With r2SCAN+rVV10, we obtain for Cl6Eu4O (P63mc) an rms vibrational amplitude of europium along a single axis at T = 298 K of 0.116 Å, an rms vibrational amplitude of oxygen along a single axis at T = 298 K of 0.105 Å and an rms vibrational amplitude of chlorine along a single axis at T = 298 K of 0.129 Å.

With DFT (r2SCAN), we obtain for RhSnTe (P21/c) an rms vibrational amplitude of rhodium along a single axis at T = 298 K of 0.067 Å, an rms vibrational amplitude of tin along a single axis at T = 298 K of 0.077 Å and an rms vibrational amplitude of tellurium along a single axis at T = 298 K of 0.072 Å.

With DFT (r2SCAN), we obtain for Gd3InN (Pm-3m) an rms vibrational amplitude of gadolinium along a single axis at T = 298 K of 0.087 Å, an rms vibrational amplitude of indium along a single axis at T = 298 K of 0.088 Å and an rms vibrational amplitude of nitrogen along a single axis at T = 298 K of 0.081 Å.

Calculations on N5Sc4Ti (I4/mmm) with DFT (r2SCAN) yield an rms vibrational amplitude of scandium along a single axis at T = 298 K of 0.053 Å, an rms vibrational amplitude of titanium along a single axis at T = 298 K of 0.067 Å and an rms vibrational amplitude of nitrogen along a single axis at T = 298 K of 0.060 Å.